DFT results

DFT-PBEsol predicts that the (11-20) surface of delafossite LaCuO2 (R-3m) (5.7 Å film) has an ionization potential (IP) of 3.29 eV.
Experimentally, TiO2 (anatase, I41/amd) has an ionisation energy of 7.3 eV (valence band maximum relative to vacuum). DFT-PBEsol gives the (100) face of titanium dioxide(B) (17.5 Å film) an ionization potential (IP) of 7.51 eV.
DFT-PBE gives the (11-20) surface of AuAsTe2 (P3m1) (7.0 Å film) an ionization potential (IP) of 4.29 eV.
HSE06@PBE predicts that a tetragonal Rb2ClI(110) slab (P4/mmm) (8.8 Å film) has an ionization potential (IP) of 5.90 eV.
DFT-r2SCAN gives an orthorhombic Al2InSb3(010) slab (Imm2) (20.2 Å film) an ionization potential (IP) of 4.93 eV.
DFT-PBEsol gives a rhombohedral SnGe(0001) slab (R-3m) (7.1 Å film, hydrogen-capped) an ionization potential (IP) of 4.59 eV.
DFT-PBEsol predicts that a tetragonal Ti2ZrHfO8(100) slab (I-4m2) (6.8 Å film) has an ionization potential (IP) of 7.20 eV.
DFT-HSE06 predicts that a rhombohedral AlInZnS4(11-20) slab (R3m) (7.9 Å film) has an ionization potential (IP) of 6.46 eV.
DFT (LDA) gives a rhombohedral Ga5N2P2As(11-20) slab (R3m) (3.6 Å film) an ionization potential (IP) of 5.84 eV.
r2SCAN+rVV10 gives an orthorhombic zirconium titanate(100) slab (Pmma) (3.9 Å film) an ionization potential (IP) of 7.37 eV.
HSE03 predicts that a rhombohedral Zn3MgO4(11-20) slab (R-3m) (6.1 Å film) has an ionization potential (IP) of 5.75 eV.
DFT-PBEsol gives a monoclinic Al2Ga2GeO8(001) slab (C2/m) (7.6 Å film) an ionization potential (IP) of 6.76 eV.